Calculations on Nb2Al3 [I4/mmm] with DFT (r2SCAN) yield a formation energy from the elements of -0.23 eV atom⁻¹.